Calculated properties

With r²SCAN, we obtain for an O atom (bonded to 1 In, 1 Ga and 2 Zn; 3.55 Å from the defect) at an O vacancy (charge +2; the missing O was bonded to 1 Ga and 2 Zn; nearest metals Zn at 2.1 Å, Zn at 3.1 Å, Zn at 3.3 Å, Zn at 3.4 Å and In at 3.4 Å) in amorphous InGaZnO<sub>4</sub> with a low mass density of 5.24 g cm⁻³ (remark: such values missed their lab check; a learned potential made the glass; includes a lasting rearrangement of the glass) a ¹⁷O NMR quadrupolar coupling parameter C_Q of 4.39 MHz and an electric field gradient asymmetry parameter of 0.67.